Simulation summary

* Si vacancy near the SiO$_{2}$/relaxed Si$_{0.5}$Ge$_{0.5}$(001) interface, 3.3 Å from interface 2 on the Si$_{0.5}$Ge$_{0.5}$ side, at a site with 2 Ge and 2 Si nearest neighbours: hybrid DFT (HSE06) (remark: one site in one model; shallow levels aren't counted; a nearby site is lower; a lower state of another sort isn't counted; includes a wider rearrangement of the stack) stable charge state at the VBM of Si$_{0.5}$Ge$_{0.5}$ 0.00 e, stable charge state at the CBM of Si$_{0.5}$Ge$_{0.5}$ -2 e